DFT results

Within r2SCAN, Ge migration by the vacancy mechanism in CoSi2 (Fm-3m) (fluorite-type, on Si's site, paired with a vacancy of Si) is found to have a three-dimensional migration energy of 1.91 eV and a maximum saddle-point energy of jumps in which the solute moves of 1.53 eV.
Migration of the hydrogen interstitial in α-quartz germanium dioxide (q = +1) was studied in CCSD(T) embedded in RPA+ (remark: this method missed its lab check), where its three-dimensional diffusion barrier equals 0.38 eV.
Within r2SCAN, Sn migration by the interstitial mechanism in YOF (R-3m) (rhombohedral, charge 0) (remark: The r2SCAN search in the smaller supercell gave a path whose top lies 0.5 eV above this path's highest saddle in that same cell; In r2SCAN another form that isn't compact lies up to 0.6 eV below the one that the barrier counts from; In r2SCAN the search met a form with two or more host atoms on other elements' sites, 2.4 eV under the path's top; The lowest form's or the saddle's largest moves, in the smaller cell and then in HSE06, add up to over 0.8 Å, so HSE06's value is less sure) is found to have a 2D migration barrier in the (0 0 1) plane of 0.95 eV and an upper limit on E_mig for 3D diffusion of 1.91 eV.
Within r2SCAN, C migration by the vacancy mechanism in Al2O3 (corundum, on O's site, paired with a vacancy of O, charge 0) (remark: this method missed its lab check) is found to have a three-dimensional diffusion barrier of 2.93 eV.
Diffusion of silicon-site selenium via silicon vacancies in 4H-silicon carbide (q = -2) was studied in r2SCAN, where its 2D migration barrier in the (0 0 1) plane equals 5.24 eV, its maximum saddle-point energy of jumps in which the solute moves equals 4.62 eV and its upper limit on E_mig for 3D diffusion equals 5.92 eV.
Within RPA+ on HSE06's orbitals, diffusion of phosphorus-site arsenic via phosphorus vacancies in indium phosphide (q = +1) (remark: The program warned of gap_may_close; this method missed its lab check) is found to have a three-dimensional diffusion barrier of 2.42 eV.
Migration of the cadmium interstitial in cadmium silicon phosphide (I-42d, No. 122) (ion charge: 2, path: the easiest) was studied in r2SCAN on a learned potential's paths, where its migration barrier equals 0.17 eV.
Within RPA+ on HSE06's orbitals, diffusion of boron-site silicon via boron vacancies in zinc-blende boron arsenide (q = -2) (remark: HSE06's own value at that k-point differs by 0.37 eV from that with the cell's usual sampling, so the defect's levels disperse or its state differs; this method missed its lab check) is found to have a three-dimensional diffusion barrier of 3.70 eV.
Within HSE06, migration of the calcium interstitial in cadmium telluride (q = +2) (remark: this method missed its lab check) is found to have a three-dimensional diffusion barrier of 1.09 eV.
Within r2SCAN on a learned potential's paths, V migration by the vacancy mechanism in V6Si5 (Ibam) (path: the easiest) is found to have a migration barrier of 2.42 eV.
Al migration by the interstitial mechanism in TiO2 (anatase, charge +3) was studied in CCSD(T) embedded in RPA+ (remark: this method missed its lab check), where its three-dimensional diffusion barrier equals 1.08 eV.
Ag migration by the interstitial mechanism in LiTaO3 (rhombohedral, charge +2, unpaired electrons: 1) was studied in r2SCAN (remark: this method missed its lab check), where its migration energy barrier E_m within the (0 0 1) plane equals 1.62 eV.
Within CCSD(T) embedded in RPA+, migration of the arsenic interstitial in magnesium oxide (q = -1) (remark: this method missed its lab check) is found to have a three-dimensional diffusion barrier of 1.03 eV.
Migration of the lithium interstitial in zinc-blende ZnS (q = +1) was studied in RPA+ on HSE06's orbitals (remark: this method missed its lab check), where its three-dimensional diffusion barrier equals 0.62 eV.
Migration of the silver interstitial in ordered crystalline IGZO (q = +2, unpaired electrons: 1) was studied in r2SCAN (remark: In r2SCAN a form with the displaced host atom further from the guest, or the host further rearranged, lies up to 0.2 eV below the lowest compact form; this method missed its lab check), where its diffusion barrier along [0 1 0] equals 0.73 eV.
Within r2SCAN, migration of the tungsten interstitial in ordered zinc-blende In0.5Ga0.5As (q = +2, unpaired electrons: 2) (remark: The search reached its limit of time before it had tried every likely hop, so a lower path is likelier than usual; If the spin changes on the way, to 4 unpaired electrons, the barrier in HSE06 could be as low as 0.90 eV) is found to have a migration energy barrier E_m within the (0 0 1) plane of 1.10 eV.